First-principles data

We ran PBEsol+D3(BJ) on Li4HF3 (space group Pm-3m) and found that its orientationally averaged effective hole mass (harmonic average) is 1.933 m_e.

When rhombohedral ordered In0.5Al0.5P0.75As0.25 (space group R3m) (uniaxial strain ∥ [0001]: +2%) is calculated with mBEEF, the volume is 24 A^3/atom.

When cubic Cd3SnSe4 (cadmium tin selenide) (space group Pm-3m) is calculated with PBEsol, the formation energy from the elements is -0.5 eV atom⁻¹.

When cubic Be-Ir-Al compound Be4IrAl (space group F-43m) is calculated with PBEsol on HSE06 bands + spin-orbit coupling (remark: doubtful), the electron mobility (directional average, 300 K) is 761.8 cm²/Vs and the Tr(μh)/3 at T = 300 K is 325.4 cm²/Vs.